With SevenNet-l3i5 (machine-learned potential), we obtain for Na2TaNbO6 (R-3) a mean atomic volume of 12.3 A^3/atom.
Calculations on MgCu4Sn intermetallic (F-43m) (uniaxial strain ∥ [110]: +1.5%) with PW91 (remark: doubtful) yield an average DOS within approximately ±0.2 eV of the Fermi level of 0.152 states/eV per atom.
Calculations on the cobalt rhodium nickel phosphide Co2RhNiP2 (P-62m) with DFT-PBE yield a ΔHf of -0.46 eV/atom.
With MS2, we obtain for Mn2CO (P-6m2) (remark: doubtful: it includes the strain energy of another functional's geometry) a ΔHf of -0.65 eV/atom.
Calculations on TiW intermetallic (Cmmm) (-2% equibiaxial strain in (001)) with DFT-PBEsol (remark: without LO-TO splitting) yield a maximum zone-center phonon frequency (no LO-TO splitting) of 247 cm⁻¹.
With PET-MAD-S 1.6 (machine-learned potential), we obtain for Cu2SSe (P3m1) a ΔHf of -0.24 eV/atom.
Calculations on the sodium silver fluoride Na3Ag2F5 (I4/mmm) with DFT-PBE yield a calculated direct gap Eg,dir of 1.449 eV.
With DFT-PBEsol, we obtain for Ni2SbBr (P-6m2) a ΔHf of -0.07 eV/atom.
With DFT-PBEsol, we obtain for Cd5S3Se2 (R3m) (+1% equibiaxial strain in (0001)) a total energy per atom referenced to zero strain of 1.509 meV/atom and a half-trace of the in-plane stress tensor (compression negative) of 0.927 GPa.
With HSE06@PBE, we obtain for an ultrathin sheet of calcium zinc chloride CaZnCl4 (both in-plane lattice constants changed by +0.75%) a calculated direct gap Eg,dir of 5.652 eV.
Calculations on the calcium lead manganese oxide Ca2PbMnO6 (I4/m) with PET-OMat-S (machine-learned potential) (remark: without LO-TO splitting) yield a maximum zone-center phonon frequency (no LO-TO splitting) of 651 cm⁻¹.
With PBE+D3(BJ), we obtain for HgSe2 (Pa-3) a mean atomic volume of 25.8 A^3/atom.
With PET-OMAD-S (machine-learned potential), we obtain for the strontium oxide SrO (Fm-3m) (keeping the BaO lattice) an arithmetic mean of the Voigt and Reuss shear moduli of 26.21 GPa, a Hill Young's modulus EH of 60.15 GPa, a C11 of 40.47 GPa, a C12 of 22.41 GPa and a C44 of 51.55 GPa. As measured, unstrained SrO (cubic, Fm-3m) has a Young's modulus of 143 GPa (polycrystal, 293 K, isotropic average from single-crystal data). As measured, unstrained SrO (rocksalt, Fm-3m) has a shear modulus of 59 GPa.
Calculations on GeSi9 (Cm) (uniaxial ε_[010] = +2%, ε⊥ = 0) with LAK yield an average electron effective mass of 0.31 m0.
With DFT-PBE, we obtain for the titanium tantalum niobium nitride Ti2TaNb3N6 (Cm) (+2.4% equibiaxial strain in (100)) a mean atomic volume of 10.8 A^3/atom.
With DFT (LDA), we obtain for CsCl-type CsH (Pm-3m) (+2.25% shear strain between [110] and [001]) (remark: doubtful: the result may have an error that comes from the set-up or the analysis) an average electron effective mass of 0.34 m0.
Calculations on L11 NiCu (at 1.5 GPa) with DFT-PBE (remark: without LO-TO splitting) yield a maximum zone-center phonon frequency (no LO-TO splitting) of 274 cm⁻¹.
With MACE-MPA-0 (machine-learned potential), we obtain for the barium iron niobium oxide Ba2FeNbO6 (Fm-3m) an arithmetic mean of the Voigt and Reuss shear moduli of 68.00 GPa, a Hill Young's modulus EH of 176.4 GPa, a relative energy E_rel (reference: P4/mmm structure) of -45.19 meV/atom, a Poisson's ratio (Voigt–Reuss–Hill average) of 0.297, a longitudinal sound velocity vl (polycrystalline) of 6.161 km s⁻¹ and an aggregate shear-wave velocity VS of 3.310 km s⁻¹.
With DFT-PBEsol, we obtain for In2Ga2AlAs5 (Cm) a calculated band-gap energy of 0.19 eV.
Calculations on TiW3CN3 (P3m1) with DFT-PBE yield a spin polarisation near the Fermi level of -13.51 %.
Calculations on the scandium indium aluminum nitride ScInAlN3 (P3m1) with optB88-vdW yield an incompressibility of 194 GPa.
With DFT-PBE, we obtain for TiGeO4 (P-4m2) (keeping the HfGeO4 lattice) a ⟨dNN⟩ of 1.912 Å and a mean Ti-site bond distance (CN = 4) of 1.907 Å.
Calculations on the tantalum vanadium oxide TaVO5 (P21/m) (at 6 GPa) with DFT-r2SCAN yield a lattice constant a of 3.856 Å, a cell parameter along the b axis of 3.686 Å, a c-axis lattice parameter of 12.30 Å, a calculated density of 5.924 g/cm^3, a ⟨dNN⟩ of 1.796 Å and a distance from vanadium to the closest atom in its first coordination shell of 1.600 Å.
With SevenNet-0 (machine-learned potential), we obtain for IrCo2Pt (I-4m2) (-0.5% biaxial strain in the (100) plane) a total energy per atom referenced to zero strain of 0.247 meV/atom and a half-trace of the in-plane stress tensor (compression negative) of -0.599 GPa.
Calculations on In2PAs (P-4m2) (+2% biaxial strain in the (100) plane) with DFT (LDA) (remark: without LO-TO splitting) yield a maximum zone-center phonon frequency (no LO-TO splitting) of 293 cm⁻¹.
With rev-vdW-DF2, we obtain for MnP-type NiSi (Pnma) (+2% biaxial strain in the (001) plane) an average DOS within approximately ±0.2 eV of the Fermi level of 0.261 states/eV per atom.
Calculations on TaW intermetallic (Imma) with EAM (force field) yield an arithmetic mean of the Voigt and Reuss shear moduli of 105.2 GPa, a Hill Young's modulus EH of 275.3 GPa, a Poisson's ratio (Voigt–Reuss–Hill average) of 0.309, a longitudinal sound velocity vl (polycrystalline) of 4.601 km s⁻¹, an aggregate shear-wave velocity VS of 2.417 km s⁻¹ and a Debye characteristic temperature from elastic data of 314.1 K.
With optB88-vdW, we obtain for AuCu3-type YSn3 (Pm-3m) (remark: doubtful) an average DOS within approximately ±0.2 eV of the Fermi level of 0.523 states/eV per atom.
With DFT-PBEsol, we obtain for the indium aluminum antimonide InAlSb2 (P-4m2) a calculated density of 5.025 g/cm^3, a ⟨dNN⟩ of 2.716 Å, a lattice constant a of 4.487 Å, a c-axis lattice parameter of 6.323 Å and a minimum distance from In to any other atom of 2.805 Å.
Calculations on scheelite-type YAsO4 with DFT-PBEsol yield a Debye characteristic temperature from elastic data of 538.5 K.
With DFT (LDA), we obtain for an ultrathin sheet of hafnium tantalum telluride HfTaTe4 (both in-plane lattice constants changed by +1%) an average DOS within approximately ±0.2 eV of the Fermi level of 0.511 states/eV per atom.
Calculations on Ge3Si3C (Cm) (uniaxial strain ∥ [001]: +2%) with DFT-PBEsol yield a lattice constant a of 12.28 Å, a cell parameter along the b axis of 3.660 Å, a c-axis lattice parameter of 11.40 Å, a calculated density of 4.097 g/cm^3, a ⟨dNN⟩ of 2.144 Å and a distance from silicon to the closest atom in its first coordination shell of 1.922 Å.